AlCo2Fe (P4/mmm, tetragonal) was studied in r²SCAN, where its cobalt 3d density of states at the Fermi energy per eV per cobalt atom equals 0.19, its iron 3d density of states at the Fermi energy per eV per iron atom equals 0.081 and its aluminum 3p density of states at the Fermi energy per eV per aluminum atom equals 0.15.
Within r²SCAN+rVV10, GeSeY2 (I41/amd, tetragonal) is found to have an yttrium 4d density of states at the Fermi energy per eV per yttrium atom of 0.13, a germanium 4s density of states at the Fermi energy per eV per germanium atom of 0.001, a germanium 4p density of states at the Fermi energy per eV per germanium atom of 0.17 and a selenium 4p density of states at the Fermi energy per eV per selenium atom of 0.036.
Within r²SCAN, Mg2PdSc (F-43m, cubic) is found to have a scandium 3d density of states at the Fermi energy per eV per scandium atom of 1.77 and a palladium 4d density of states at the Fermi energy per eV per palladium atom of 0.16.
NiRh5In6 (P2/m) was studied in r²SCAN, where its nickel 3d density of states at the Fermi energy per eV per nickel atom equals 0.54, its rhodium 4d density of states at the Fermi energy per eV per rhodium atom equals 0.43, its indium 5s density of states at the Fermi energy per eV per indium atom equals 0.020 and its indium 5p density of states at the Fermi energy per eV per indium atom equals 0.19.
Ta3Mo4Cr (P4/mmm) was studied in r²SCAN, where its tantalum 5d density of states at the Fermi energy per eV per tantalum atom equals 0.30, its molybdenum 4d density of states at the Fermi energy per eV per molybdenum atom equals 0.45 and its chromium 3d density of states at the Fermi energy per eV per chromium atom equals 0.42.
Within r²SCAN+rVV10, Ba2CaPd3Sb4 (P-4m2, tetragonal) is found to have a barium 5d density of states at the Fermi energy per eV per barium atom of 0.24, a calcium 3d density of states at the Fermi energy per eV per calcium atom of 0.31, a palladium 4d density of states at the Fermi energy per eV per palladium atom of 0.37, an antimony 5s density of states at the Fermi energy per eV per antimony atom of 0.025 and an antimony 5p density of states at the Fermi energy per eV per antimony atom of 0.50.
Within r²SCAN, NbPtRuZn (I-4m2, tetragonal) is found to have a niobium 4d density of states at the Fermi energy per eV per niobium atom of 0.50, a ruthenium 4d density of states at the Fermi energy per eV per ruthenium atom of 0.42, a platinum 5d density of states at the Fermi energy per eV per platinum atom of 0.17 and a zinc 3d density of states at the Fermi energy per eV per zinc atom of 0.012.
Dy2B4C (Immm) was studied in r²SCAN, where its dysprosium 5d density of states at the Fermi energy per eV per dysprosium atom equals 0.35, its boron 2p density of states at the Fermi energy per eV per boron atom equals 0.14 and its carbon 2p density of states at the Fermi energy per eV per carbon atom equals 0.17.
Within r²SCAN, ordered CaCu2As1.5P0.5 (P-4m2, tetragonal) is found to have a calcium 3d density of states at the Fermi energy per eV per calcium atom of 0.15, a copper 3d density of states at the Fermi energy per eV per copper atom of 0.19, an arsenic 4s density of states at the Fermi energy per eV per arsenic atom of 0.021, an arsenic 4p density of states at the Fermi energy per eV per arsenic atom of 0.48 and a phosphorus 3p density of states at the Fermi energy per eV per phosphorus atom of 0.40.
Ag2Cr3TaS8 (P2221) was studied in r²SCAN, where its silver 4d density of states at the Fermi energy per eV per silver atom equals 0.082, its chromium 3d density of states at the Fermi energy per eV per chromium atom equals 0.065, its tantalum 5d density of states at the Fermi energy per eV per tantalum atom equals 0.41 and its sulfur 3p density of states at the Fermi energy per eV per sulfur atom equals 0.11.
Al2AuCo (P4/mmm, tetragonal) was studied in r²SCAN, where its cobalt 3d density of states at the Fermi energy per eV per cobalt atom equals 0.20, its gold 5d density of states at the Fermi energy per eV per gold atom equals 0.056 and its aluminum 3p density of states at the Fermi energy per eV per aluminum atom equals 0.13.
Within r²SCAN, HfPd2Sb (P4/mmm, tetragonal) is found to have a palladium 4d density of states at the Fermi energy per eV per palladium atom of 0.11, a hafnium 5d density of states at the Fermi energy per eV per hafnium atom of 0.44, an antimony 5s density of states at the Fermi energy per eV per antimony atom of 0.032 and an antimony 5p density of states at the Fermi energy per eV per antimony atom of 0.36.